| Formula | Symmetry | System | Functional | Remark | Result |
|---|---|---|---|---|---|
| (2×1)-reconstructed Si0.5Ge0.5(100) surface with each dimer atom terminated by one chlorine atom | - | etch step (*Si)2SiCl2 → the surface without it + SiCl2(g) (SiCl2 leaving; once the site has reacted with 1 HCl), at the Si that starts bonded to Cl at 2.06, Cl at 2.07, Si at 2.36 and Si at 2.38 Å, whose 2.36 Å bond breaks, whose 2.38 Å bond breaks, 1.22 nm² cell | rev-vdW-DF2//r2SCAN+rVV10 | r2SCAN+rVV10 missed its lab check on desorption; includes the strain of a crowded layer; one random arrangement of the alloy; other bonds change too | ΔE for the reaction giving separated products 2.44 eV; desorption energy of the gas-phase product 0.75 eV |
| amorphous oxide of In and Ga in the atomic ratio 1:1 | - | O atom (bonded to 2 In and 2 Ga at 1.86 to 2.44 Å), pristine, quenched model 7 | DFT (r2SCAN) | such values missed their lab check; a learned potential made the glass | ¹⁷O QCC (C_Q) -2.86 MHz; asymmetry parameter of the nuclear quadrupole interaction 0.30 |
| alpha-alumina | #167 | Zr_Al-C_O associate, ground-state configuration in each charge state | DFT (r2SCAN) | not checked against measurements | acceptor ionization energy (-/0) 3.83 eV; d(ET − EV)/dp, 0/-1 level 12 meV/GPa; pressure coefficient of EC − ε(0/-1) 38 meV/GPa |
| InMe3 adsorbed on bare 4H-SiC(11-20) | - | coverage 0.93 per nm², intact | HSE06-D3//r2SCAN+rVV10 | the same calculation in r2SCAN+rVV10 missed its lab check; partly dissociated, with a bond stretched by over 18%; at best metastable, as a reacted form is lower in r2SCAN+rVV10 | ΔE_ads (negative means binding) -3.22 eV |
| hydroxylated (-111)-oriented monoclinic ZrO2 surface with 4.5 × 10¹⁴ bridging OH/cm² | - | band of the Hf-O stretch of O bonded to Hf and Zr (one mode per cell) at the reacting site before the step O-HfCl3* + H2O → O-HfCl2(OH)* + HCl (earlier: HfCl4 binds at O-H and loses Cl as HCl), slab model with a cell area of 1.3 nm² | rev-vdW-DF2 | such values missed their lab check in r2SCAN+rVV10 | harmonic frequency ω 720 cm⁻¹ |
| SiO2(101) (α-cristobalite, 4.9 single silanols/nm²) | - | band of the antisymmetric Si-O stretch of O bonded to two Si (one mode per cell) at the reacting site after the step O-SiMe3* + SiCl4 → O-SiCl3* + SiMe3Cl (earlier: SiMe3(NMe2) binds at O-H and loses NMe2 as HNMe2), slab model with a cell area of 1.6 nm² | r2SCAN+rVV10 | the product may have lower forms | average bond length for the stretching mode 1.612 Å; Cartesian interatomic force constant along the bond 27.6 eV/Å² |
| amorphous oxide of Ga and Zn in the atomic ratio 1:2 | - | O atom (bonded to 2 Ga and 1 Zn; 3.58 Å from the defect) at an O vacancy holding one H (charge +1; as H on metal; the missing O was bonded to 1 Ga and 2 Zn; nearest metals Ga at 1.7 Å, Zn at 1.9 Å, Zn at 3.3 Å, Zn at 3.3 Å and Ga at 3.3 Å) | LAK on r2SCAN geometries | such values missed their lab check; a learned potential made the glass | ¹⁷O QCC (C_Q) 4.41 MHz |
| a-Si3N4 with F and NH (rearranged structure) | - | one impact of a neutral 25 eV Cl atom, incident at 0° to the surface normal, trajectory 1.77 Å from H (height 0.7 Å above the top) and 1.30 Å from a top-level N, 0 K slab | PBEsol on r2SCAN geometries | not checked against measurements; a longer run might end differently; one trajectory, not a mean; a learned potential made the glass | long-term energy change, relaxed Cl-bearing slab and sputtered species at rest, relative to the intact slab plus the free Cl projectile -1.00 eV |
| *CH3C(O)CHCCCH → *CH2C(O)CHCCCH + *H over Rh(100) | - | - | optB88-vdW//rev-vdW-DF2 | the same calculation in rev-vdW-DF2 missed its lab check | forward activation barrier from the adsorbed reactant 0.50 eV |
| hydroxylated hexagonal La2O3(0001) (10.0 OH/nm²) | - | F atom (bonded to 3 La of the surface) of reacted XeF2 (split into Xe (with no bond to the surface) and 2 × F (on La)), adsorbed at an areal density of 0.83/nm² | r2SCAN+rVV10 | one of several forms of this termination; the surface is metastable, as it has a lower form; other products may be lower | shortest adsorbate–surface F–La distance 2.44 Å; longest F–La bond length to the surface 2.65 Å; height along the surface normal, measured from the adsorbate-free slab's topmost heavy atom -0.7 Å |
| hydroxylated m-HfO2(-111) (2.3 terminal OH and 2.3 μ-OH per nm²) | - | band of the bend of OH bonded to Hf (one mode per cell) at the reacting site before the step O-H* + MoOCl4 → O-MoOCl3* + HCl, slab model with a cell area of 1.3 nm² | rev-vdW-DF2 | such values missed their lab check in r2SCAN+rVV10; other bonds also changed, which the equation doesn't show | harmonic frequency ω 682 cm⁻¹ |
| aluminum nitride (AlN) | - | H_i-Zn_Al associate, charge -1, spin 1/2, about Cs symmetry, nucleus: N with 4 Al at 1.88 to 1.91 Å, 2.33 Å from the atom with the most spin | r2SCAN on HSE06 geometries | this charge is never the stable one | quadrupolar coupling constant CQ for nitrogen-14 -0.09 MHz; Voronoi spin population of the atom 0.054 electrons |
| low-density amorphous InGaZnO4 (5.53 g/cm³) | - | O atom (neighbours Ga at 1.88 Å (which has 4 O), Ga at 1.89 Å (5 O), Ga at 1.93 Å (5 O)), pristine structure from quench run 7, 1 eV line broadening, absolute energy scale set by the measured peak of ZnO | LAK with a full core hole on r2SCAN geometries | not checked against measurements; a learned potential made the glass | absolute height of the 1st of 2 peaks in the oxygen K-edge absorption spectrum 1.30 Mb; X-ray absorption cross-section σ at the 2nd of 2 O K-edge peaks 0.71 Mb |
| interstitial Cl in amorphous In-Ga-Zn-O with an In:Ga:Zn atomic ratio of 2:1:2 | - | for EF at the CB minimum and ½Cl2 as the reservoir, at the position where Cl settles at charge -1 as chloride, with bond distances of 2.36 Å to Zn and of 2.58 and 2.83 Å to In | HSE06 (relaxed in HSE06) | a learned potential made the glass; not checked against measurements; one site in one model; includes a lasting rearrangement of the glass; the glass itself moved as HSE06 relaxed it | energy of formation for charge state -1 -1.40 eV |
| Au on Si's site with added H near the interface of SiO2 on Si0.75Ge0.25(001) strained to Si | - | depth in Si0.75Ge0.25 = 3.6 Å, relative to interface 1 | HISS | one site in one model; not checked against measurements | H removal energy referenced to the free atom at EF = Ev + Eg of Si0.75Ge0.25 (positive if bound) 2.02 eV |
| m-HfO2(001) between two TaC(001) contacts | - | Ta atom (bonded to 5 C at 2.14 to 2.33 Å; 2.2 Å from the defect's centre; in the electrode's outer plane) at an O vacancy (2.1 Å into the monoclinic HfO2(001) from the electrode's outer plane) in a stack | PBEsol ΔSCF on r2SCAN geometries | atoms' shifts narrowly missed their lab check; one small model of the interface; the stack has a lower, rebuilt form; atoms move off their sites | change in the same atom's Ta 4f binding energy on introducing the defect -0.07 eV; Ta 4f binding-energy shift excluding final-state screening, vs. the same atom with no defect -0.12 eV; Ta 4f chemical shift due to final-state effects, relative to the same atom in the defect-free system 0.05 eV |
| pristine Ru(0001) | - | O atom (bonded to C; one of 2 alike) of intact adsorbed dicobalt hexacarbonyl tert-butylacetylene, adsorbed at an areal density of 0.63/nm² | RPBE ΔSCF on r2SCAN+rVV10 geometries | not checked against measurements; partly dissociated, with a bond stretched by over 18%; a charge-transfer final state, so the main line may lie higher | ΔEB(O 1s) + Φ(adsorbate-free surface), relative to gaseous Co2(CO)6(HC≡CtBu), O bonded to C -2.08 eV |
| aqueous acid attack by H3O⁺ on cluster-modeled InP (In(OH)2(H2O)-PH2) with hydrolytic In-P bond rupture | - | 1 extra explicit H2O, etchant concentration 1 mol/L, hydrolytic mechanism | LC-ωPBE-D3(BJ)/SMD//B3LYP-D4 | this method missed its lab check; the metal has fewer neighbors than in many solids, so may react far more easily than its film; the metal may hold too few waters; with so few waters the barrier may be far off; ωB97M-V's barriers on metals are below measured ones | Gibbs energy of activation at 25 °C taken as the largest increase from the reactants or any preceding minimum 93.3 kJ mol⁻¹; log10(k_Eyring/s⁻¹) per bond at 25 °C with 1 mol/L etchant -3.6 |
| amorphous oxide of Ga and Zn in the atomic ratio 5:1 | - | O atom (bonded to 2 Ga and 1 Zn; 3.75 Å from the defect) at an O vacancy (charge 0; the missing O was bonded to 3 Ga; nearest metals Ga at 1.5 Å, Ga at 1.8 Å, Ga at 2.4 Å, Zn at 3.2 Å and Ga at 3.5 Å) | LAK on r2SCAN geometries | such values missed their lab check; a learned potential made the glass | ¹⁷O QCC (C_Q) 5.94 MHz |
| amorphous oxide of Ga and Zn in the atomic ratio 2:1 | - | O atom (neighbours Ga at 1.86 Å (which has 4 O), Ga at 1.89 Å (3 O), Zn at 1.98 Å (4 O); 3.79 Å from the defect) at an O vacancy holding one H (charge 0; as H on metal; the missing O was bonded to 2 Ga and 1 Zn; nearest metals Ga at 1.8 Å, Ga at 1.9 Å, Zn at 3.3 Å, Ga at 3.3 Å and Ga at 3.3 Å) | LAK on r2SCAN geometries | not checked against measurements; a learned potential made the glass; the structure isn't a minimum in HSE06; it may ionize in a larger cell; this form is never the stable one in HSE06 | A_iso(¹⁷O) -95.0 MHz; ¹⁷O hyperfine tensor eigenvalue closest to zero -84.0 MHz; ¹⁷O hyperfine principal value (intermediate in magnitude) -84.0 MHz; largest-magnitude ¹⁷O A-tensor principal component -116 MHz |
| GaN(0001), with three Cl for every four top Ga atoms | - | one impact of a neutral 15 eV Ar atom, incident along the normal, on a line that passes 1.42 Å from Cl 1.8 Å above the top and 0.16 Å from Ga 0.1 Å below the top, slab at 0 K | r2SCAN+rVV10 on r2SCAN geometries | not checked against measurements; one trajectory, not a mean; too near zero to tell its sign | net impact-induced energy change after slab relaxation, counting departed species at rest and taking the unimpacted slab plus free projectile as zero 0.01 eV |
| PbZr0.5Ti0.5O3(001) thin-film capacitor (polar tetragonal P4mm phase) with O-terminated IrO2(101) electrodes at zero bias (short circuit) | - | 11 cation planes thick, ending in (Zr,Ti)O2, ordered alloy, rutile IrO2 strained to fit the film, abrupt single-domain model | spin-polarized r2SCAN+rVV10 on geometries relaxed without spin | the same calculation in HSE06 missed its lab check; the electrode is strained by up to 5.9%; an electrode reconstructed | Φn (P pointing away from the interface) 2.00 eV; electron Schottky barrier height with polarization pointing toward the interface 0.86 eV; p-type SBH (polarization away from the interface) 0.80 eV; p-type SBH (polarization into the interface) 1.94 eV |
| a regular Si-Si bond with added Cl near the interface of Si4O5N2 on Si(001) | - | 1.0 Å into the Si from interface 1 | HISS | one site in one model; shallow levels aren't counted; the passivant doesn't stay bonded at the defect | stable charge state q for EF = EV (Si) 1 e; thermodynamically stable charge state for EF at the Si CBM -1 e |
| Ge(100)-(2×1):Br with one Br per dimer atom | - | etch step (*Ge)GeBr3 → *GeBr + GeBr2(g) (GeBr2 leaving; once the site has reacted with 2 Br2), lateral cell size: 1.28 nm² | r2SCAN+rVV10 | this method missed its lab check on desorption; includes the strain of a crowded layer; may include the relief of strain in an etched pit; other bonds change too | desorption energy of the gas-phase product 0.50 eV |